Simulation summary

PtSi2C2Sn (#44) was studied in r2SCAN+SOC (remark: doubtful), where its D(E) averaged from about 0.2 eV below to about 0.2 eV above E_F equals 0.129 states/eV per atom.
A sheet of SnGeTe3Se was studied in PBE+SOC (remark: doubtful), where its vacuum work function equals 5.13 eV.
Within DFT (PBE), a (001) film of SrLaI4 (about 9 Å thick) is found to have a vacuum work function of 2.46 eV.
Within DFT (PBEsol), SrTeO3 (#11) is found to have a S-wave velocity of the polycrystalline material of 2.038 km/s and an elastic Debye temperature θ_D of 268.9 K.
Within DFT-LDA, the (110) surface of CsCl-type RuSi (Pm-3m) (12.3 Å film) is found to have a D(E) averaged from about 0.2 eV below to about 0.2 eV above E_F of 0.301 states/eV per atom.
Within DFT (PBEsol), the (010) BaSb2 surface (#12) (7.7 Å film) (remark: doubtful: it includes the strain energy of another functional's geometry) is found to have a surface formation energy of 0.38 J/m^2.
the (11-20) ordered In0.5Ga0.5Te surface (#166) (6.4 Å film) was studied in r2SCAN meta-GGA (remark: doubtful: it includes the strain energy of another functional's geometry), where its surface formation energy equals 0.31 J/m^2.
the (11-20) Sc2CSe surface (#160) (11.4 Å film) was studied in PBE0, where its electron affinity equals 1.63 eV.
Co2Ni3CuAl6 (Pmm2) was studied in PET-OMat-S (machine-learned potential), where its VRH shear modulus G equals 74.50 GPa and its Hill-averaged Young's modulus equals 192.6 GPa.
Within r2SCAN meta-GGA, the (010) InAl2AsSb2 surface (#8) (8.7 Å film) is found to have an average distance from each atom to its closest neighbor of 2.552 angstrom, a height difference between the highest and lowest nuclei in the film of 7.289 angstrom and a separation of the closest pair of atoms of 2.415 angstrom.
the (010) Ga2AlP3 surface (#44) (11.7 Å film) was studied in PET-MAD-S 1.6 (machine-learned potential), where its surface formation energy equals 0.85 J/m^2.
Within r2SCAN meta-GGA, tetragonal PbTiO3 (#99) is found to have a calculated energy gap of 2.15 eV.
Fe2CoPt3Ni2 (#42) was studied in DFT (PBEsol), where its magnetic moment equals 1.19 Bohr magnetons per atom.
Experiment gives ZnSe0.5Te0.5 (alloy, F-43m) a band gap of 2.12 eV. ordered ZnSe0.5Te0.5 (#156) was studied in DFT (PBE), where its calculated energy gap equals 0.44 eV.
Within SevenNet-l3i5 (machine-learned potential), Si3GeSn2 (#156) is found to have a VRH shear modulus G of 27.41 GPa, a Hill-averaged Young's modulus of 71.56 GPa, an elastic modulus C11 of 103.8 GPa, an elastic modulus C12 of 48.04 GPa, an elastic modulus C13 of 38.61 GPa and an elastic modulus C33 of 94.97 GPa.
the (110) 3C-SiC surface (4.6 Å film, hydrogen-capped) was studied in DFT (PBE), where its surface energy referenced to the bulk and molecular H2 equals -0.112 J/m^2.
A two-dimensional crystal of Sb2Te3 was studied in DFT (PBEsol), where its calculated energy gap equals 0.72 eV.
Within SevenNet-l3i5 (machine-learned potential), a neutral Bi vacancy in BaMg2Bi2 (#164) (under +1.5% of biaxial strain in the (0001) plane, 30-atom cell, from the pure elements) is found to have a formation energy E_f of 1.74 eV.
ordered Ga0.25Al0.75P0.25Sb0.75 (#8) was studied in r2SCAN meta-GGA, where its orientationally averaged effective hole mass (harmonic average) equals 0.197 m_0.
A two-dimensional crystal of ordered Zr0.5Ti0.5Se2 (#10) (1 layer) was studied in r2SCAN meta-GGA, where its vacuum work function equals 5.44 eV.
A neutral Sn vacancy in ordered MgSn0.5Si0.5N2 (#82) (32-atom cell) was studied in DFT (PBE), where its calculated largest energy gap near the Fermi level equals 0.903 eV and its calculated gap between the highest occupied and lowest unoccupied levels equals 0.347 eV.
the (010) ordered RhSi0.5Ge0.5 surface (#26) (19.3 Å film) was studied in r2SCAN meta-GGA, where its surface formation energy equals 2.26 J/m^2.
Ag2CuSn (#11) was studied in RPBE (remark: doubtful: it includes the strain energy of another functional's geometry), where its formation energy per atom equals 0.11 eV atom⁻¹.
The (100) surface of Zr2Co2In (P4/mbm) (7.1 Å film) was studied in DFT (PBEsol), where its vacuum work function equals 3.59 eV.
Within r2SCAN meta-GGA, the (100) surface of Sc4YN5 (C2/m) (4.7 Å film) is found to have a calculated energy gap of 0.00 eV.
Within DFT (PBEsol), a sheet of Sb2Se3 is found to have an a of 3.992 angstrom, an average distance from each atom to its closest neighbor of 2.815 angstrom, a z_max − z_min of the atomic positions of 6.838 angstrom and an average distance from Sb to its 6 nearest neighbors of 2.872 angstrom.
Experiment gives AuSn4 (η, Aea2) a formation enthalpy of -38.7 kJ/mol (273 K). Within r2SCAN meta-GGA, η-AuSn4 (#68) is found to have a formation energy per atom of 0.03 eV atom⁻¹.
A neutral Ti vacancy (site 1 of 7) in ordered Hf0.125Ti0.875Si (#6) (32-atom cell, from the pure elements) was studied in DFT (PBE) (remark: doubtful: it includes the strain energy of another functional's geometry), where its formation energy E_f equals 3.38 eV.
the (110) monoclinic Nb6C5 surface (#12) (4.5 Å film) was studied in DFT (PBE), where its vacuum work function equals 3.26 eV.
Within DFT (PBEsol), ScIn6GaO12 (#146) is found to have a formation energy per atom of -1.92 eV atom⁻¹.
Within HSE06@PBE, the (11-20) ordered Ga0.5Al0.5N surface (#156) (4.7 Å film) is found to have an E_vac − E_VBM of 6.27 eV.
Within HSEsol, CsSnI2Br perovskite (P4/mmm) (remark: doubtful: it includes the strain energy of another functional's geometry) is found to have a mixing enthalpy with respect to Pm-3m CsSnI3 and Pm-3m CsSnBr3 of 1.206 meV atom⁻¹.